When ZnAl2Se4 (Ama2) is calculated with HSEsol (remark: doubtful: it includes the strain energy of another functional's geometry), the relative energy E_rel (reference: I-4 ordering) is 20.97 meV/atom. When orthorhombic CdGa2Se4 (No. 42) is calculated with DFT (PBE) (remark: doubtful: it includes the strain energy of another functional's geometry), the relative energy E_rel (reference: I-4 ordering) is 16.81 meV/atom. We ran PBE+D3 on HgGa2S4 (Ama2) (remark: doubtful: it includes the strain energy of another functional's geometry) and found that its relative energy E_rel (reference: I-4 ordering) is 53.89 meV/atom. When orthorhombic In2YAlN4 (No. 42) is calculated with HSEsol (remark: doubtful: it includes the strain energy of another functional's geometry), the relative energy E_rel (reference: I-4 ordering) is -17.21 meV/atom. When Mg2SnSiN4 (Aem2) is calculated with LAK (remark: doubtful: it includes the strain energy of another functional's geometry), the relative energy E_rel (reference: I-4 ordering) is 45.16 meV/atom. We ran PET-OMat-S (machine-learned potential) on tetragonal GaAl2BN4 (No. 121) and found that its relative energy E_rel (reference: I-4 ordering) is -23.87 meV/atom. We ran HSEsol on orthorhombic ZnGa2Se4 (No. 39) (remark: doubtful: it includes the strain energy of another functional's geometry) and found that its relative energy E_rel (reference: I-4 ordering) is 13.15 meV/atom. We ran r2SCAN+D3(BJ) on ZnGa2Te4 (Ama2) (remark: doubtful: it includes the strain energy of another functional's geometry) and found that its relative energy E_rel (reference: I-4 ordering) is 15.22 meV/atom.